{"formula": "tetragonal Al5Co4Nb", "sg": "No. 123", "xc": "DFT-HSE06", "remark": "doubtful: it includes the strain energy of another functional's geometry", "formation energy [eV per atom]": -0.43}
{"formula": "InSiTe3", "case": "atomically thin sheet", "xc": "GLLB-SC", "electron effective mass [electron masses]": 0.35}
{"formula": "monoclinic Ag3RbTe2", "sg": "No. 12", "case": "(110) face, slab thickness = 13.0 Å", "xc": "rev-vdW-DF2", "ionization energy [eV]": 4.14}
{"formula": "tetragonal AlCuIrRu", "sg": "No. 99", "case": "(110) face, slab thickness = 8.1 Å", "xc": "DFT-r2SCAN", "work function [eV]": 4.89}
{"formula": "MgNi4Al8", "sg": "C2/m", "case": "neutral Mg-on-Ni antisite, 26-atom cell, from the pure elements", "xc": "DFT-PBEsol", "formation energy [eV]": 2.57}
{"formula": "orthorhombic Zn2MgTe3", "sg": "No. 36", "case": "(010) face, slab thickness = 11.4 Å", "xc": "DFT-HSE06", "ionization energy [eV]": 5.80}
{"formula": "rhombohedral Tl3TeO3F3", "sg": "No. 146", "case": "cadmium incorporated on the thallium sublattice (Cd_Tl) (next to 3 F and 3 O), 1 out of 9", "xc": "r2SCAN+rVV10", "calculated widest gap near the Fermi level [eV]": 0.960, "calculated gap between filled and empty levels [eV]": 0.694}
{"formula": "monoclinic TaCr3Cu2S8", "sg": "No. 10", "case": "cadmium incorporated on the copper sublattice (Cd_Cu), 1 out of 4", "xc": "DFT-HSE06", "remark": "not the ground state", "substitution energy [eV]": -0.25}
{"formula": "rhombohedral SnCu2Cl6", "sg": "No. 148", "case": "atomically thin sheet, N = 2 layers", "xc": "vdW-DF-cx", "calculated band gap [eV]": 0.55}
{"formula": "tetragonal BiCaO2I", "sg": "No. 107", "case": "(100) face, slab thickness = 6.0 Å", "xc": "r2SCAN+D3(BJ)", "ionization energy [eV]": 4.19}
{"formula": "In2Ga2BAs5", "sg": "Cm", "case": "Ge substituting for As (site 2 of 5), 1 in 15", "xc": "DFT-r2SCAN", "lattice constant a [Å]": 13.31, "lattice constant b [Å]": 3.944, "lattice constant c [Å]": 9.879, "mean distance from the doped site to its nearest neighbour [Å]": 2.082, "change in volume per atom [%]": -0.068}
{"formula": "triclinic IrCoSb2O8", "sg": "No. 2", "xc": "DFT-r2SCAN", "mean distance from Co to its 6 nearest neighbours [Å]": 1.884}
{"formula": "tetragonal FeHfScMg", "sg": "No. 99", "case": "(110) face, slab thickness = 10.8 Å", "xc": "DFT-r2SCAN", "work function [eV]": 3.76}
{"formula": "tetragonal AlBaGeF", "sg": "No. 129", "case": "(101) face, slab thickness = 3.9 Å", "xc": "DFT-HSE06", "ionization energy [eV]": 3.58}
{"formula": "monoclinic CoSi", "sg": "No. 14", "xc": "DFT-HSE06", "calculated band gap [eV]": 0.00}
{"formula": "tetragonal Pt6VTi", "sg": "No. 123", "case": "gold incorporated on the platinum sublattice (Au_Pt) (next to 8 Pt and 4 V), 1 out of 24", "xc": "DFT-r2SCAN", "substitution energy [eV]": 0.79}
{"formula": "hexagonal Al2Cu3Y", "sg": "No. 191", "case": "neutral copper on the aluminum site (Cu_Al), supercell size: 36 atoms, reference: pure elements", "xc": "PET-MAD-S 1.6 (machine-learned potential)", "formation energy [eV]": 0.57}
{"formula": "VNa2KSe4", "case": "thin film exposing the (100) face, ~11 Å thick, indexed on the ordered crystal's axes, outermost Se replaced by Te", "xc": "DFT-r2SCAN", "ionization energy [eV]": 5.65}
{"formula": "tetragonal NiZrGe", "sg": "No. 129", "xc": "DFT-PBEsol", "remark": "without LO-TO splitting", "highest zone-center phonon [cm⁻¹]": 274}
{"formula": "rhombohedral Sn4ZnCo2", "sg": "No. 166", "case": "(10-11) face, slab thickness = 3.6 Å", "xc": "r2SCAN+rVV10", "work function [eV]": 4.45}
{"formula": "monoclinic Ta2TiSe4", "sg": "No. 12", "case": "(110) face, slab thickness = 13.1 Å", "xc": "BEEF-vdW", "calculated band gap [eV]": 0.00}
{"formula": "ZrSc2Ir6Co3", "sg": "C2/m", "xc": "DFT-PBEsol", "formation energy [eV per atom]": -0.46}
{"formula": "monoclinic IrSi", "sg": "No. 14", "case": "(010) face, slab thickness = 11.4 Å", "xc": "DFT-r2SCAN", "mean distance to the nearest neighbour [Å]": 2.390, "distance between the film's outermost nuclei [Å]": 9.706, "shortest distance between two atoms [Å]": 2.315}
{"formula": "orthorhombic WNb2TaP4", "sg": "No. 25", "case": "neutral vacant phosphorus site (Va_P) (next to 2 Nb and 4 W), cell size N_atoms = 32", "xc": "DFT-PBEsol", "density of states within about 0.4 eV of the Fermi level [states/eV per atom]": 0.396}